- Cs₂NaTiCl₆, (110) thin film, approx. thickness 11 Å, F instead of the outermost Cl: DFT (r2SCAN) maximum spin magnetic moment on a single atom 0.893 Bohr magnetons